Simulation summary

According to HSE06, Sc3TiN4 in Cmmm has a lowest optical phonon at the zone centre (negative if imaginary) of 199.4 cm⁻¹. At the AM05 level, Na$_4$AlInI$_6$ in C2/m, #12 shows a hole mass (harmonic mean over directions) of 0.503 m_e and an energy of mixing from Na2AlI3 and Na2InI3 in the Immm structure of 0.688 meV/atom. At the PBEsol level, OsBi$_2$ in Pnnm, #58 shows a shear modulus (Hill average) of 67.32 GPa, a Young's modulus (Hill average) of 168.4 GPa, a Poisson's ratio (Hill average) of 0.251, a longitudinal speed of sound in a polycrystal of 3.786 km/s, a transverse speed of sound in a polycrystal of 2.184 km/s and an elastic Debye temperature of 250.8 K. At the LDA level, Ag$_3$Si in Cmmm, #65 (remark: doubtful) shows a mean Fermi velocity of 9.487 10⁵ m/s. According to LDA, defect chalcopyrite CdAl$_2$Te$_4$ in I-4, #82 has a volume of 30.8 Å³/atom. According to r2SCAN+SOC, Zr$_2$Ni$_2$Sn in Cmmm, #65 (+0.75% biaxial strain in the (010) plane) has a density of states within about 0.2 eV of the Fermi level of 0.594 states/eV per atom, an energy relative to the unstrained cell of 1.413 meV/atom and a mean in-plane stress, positive in tension of 1.717 GPa. At the r2SCAN-L level, Sn3Se4Te2 in P-3m1 (+0.8% uniaxial strain along [11-20]) shows a density of states within about 0.2 eV of the Fermi level of 0.153 states/eV per atom. According to HSE06+D3, Mo$_2$SSe$_2$Te in Pm, #6 (+2% biaxial strain in the (001) plane) has a volume of 21.3 Å³/atom. At the HSE06+D3(BJ) level, γ-indium(II) selenide (-3% biaxial strain in the (0001) plane) shows a calculated smallest direct gap of 1.751 eV, an energy relative to the unstrained cell of 15.20 meV/atom and a mean in-plane stress, positive in tension of -3.019 GPa. Experimentally, unstrained InSe (rhombohedral, R3m) has a smallest direct gap of 1.35 eV. At the PBEsol level, LiSeSbS in Pm, #6 shows a lattice constant a of 3.976 Å, a lattice constant b of 3.970 Å, a lattice constant c of 5.586 Å, a density of 4.515 g/cm³, a mean distance to the nearest neighbour of 2.550 Å and a β of the conventional cell of 90.70 °. According to MACE-MPA-0 (machine-learned potential), TaPt$_2$ in I4/mmm, #139 has a lowest optical phonon at the zone centre (negative if imaginary) of 114.4 cm⁻¹. At the PET-OMAD-S (machine-learned potential) level, CdScS$_2$ in R-3m, #166 shows an elastic constant C44 of 25.20 GPa, a Poisson's ratio (Hill average) of 0.289, a longitudinal speed of sound in a polycrystal of 4.626 km/s, a transverse speed of sound in a polycrystal of 2.520 km/s and an elastic Debye temperature of 311.6 K.